Computed values

rev-vdW-DF2 run on Al(C₅H₅)(N(CH3)2)2 adsorbed on the RhAl(110) slab with both Al and Rh in its terminating layer (remark: some starts fell apart, so it may be short-lived) finished: shortest interfacial Al–Rh bond, adsorbate Al to surface Rh = 2.59 angstrom, minimum Al(ads)-Al(surf) bond distance = 2.63 angstrom, shortest interfacial N–Rh bond, adsorbate N to surface Rh = 2.40 angstrom, shortest interfacial C–Rh bond, adsorbate C to surface Rh = 2.24 angstrom, Al–N bond length in the adsorbate = 1.88 angstrom, C–N bond length in the adsorbate = 1.47 angstrom